Computed values

formula, case, theory, remark, Eel(product complex) − Eel(separated reactants) [kJ/mol]
"breaking of the Hf-O bond in a cluster model of HfO2, Hf(OH)3-OHf(OH)3, on reaction with HF in the aqueous phase", "microsolvated with 1 extra explicit H₂O, c(etchant) = 1 mol L⁻¹, new group adds to the metal first", ωB97M-V/SMD//B3LYP-D4, "this method missed its lab check; includes the metal's uptake of water; the metal may hold too few waters; forms with a further bridge, which can be much lower, were left out", -96.1
F⁻-induced Ge-Si bond rupture with NH4⁺ present in the GeH(OH)2-SiH3 cluster model of SiGe in aqueous media, associative route in 1 M pre-associated etchant with 3 extra explicit solvent waters, ωB97M-V/SMD//B3LYP-D4, this method missed its lab check, -30.9
the aqueous cleavage of the W-O bond of WO2(OH)-OWO2OH (a cluster model of WO3) by HF, "3 further explicit waters, etchant at 1 mol/L, a path on which the metal first binds the new group", ωB97M-V/SMD//B3LYP-D4, "this method missed its lab check; includes the metal's uptake of water; the metal may hold too few waters; forms with a further bridge, which can be much lower, were left out", -109.3
the aqueous cleavage of the Ga-O bond of Ga(OH)F(H2O)-OGa(OH)2(H2O) (a cluster model of Ga2O3) by HF with H3O⁺, "3 further explicit waters, etchant at 1 mol/L, its parts already together, a path on which the metal first binds the new group", ωB97M-V/SMD//B3LYP-D4, "this method missed its lab check; includes the metal's uptake of water; the metal may hold too few waters; forms with a further bridge, which can be much lower, were left out", -149.8